Fe substituting for Mn in H2MnSeO5 in C2/c (1 in 4) was studied in HSE06 (remark: not the ground state), where its calculated widest gap near the Fermi level equals 3.027 eV, its calculated gap between filled and empty levels equals 3.027 eV, its net spin moment of the cell equals 19 μB and its largest spin moment on one atom equals 4.425 μB.